formula; symmetry; functional; band gap at 300 K in r2SCAN [eV]
AlScN₂; Pmc2₁, #26; DFT (r2SCAN); 3.02
luzonite-type Ga₃InP₄; -; DFT (r2SCAN); 1.45